Simulation summary

Crystal, Symmetry, Method, ΔEf [eV/atom]
Sc2YAlO6, Cm, PBEsol, -3.38
GaBNP, P3m1, PBEsol, -0.48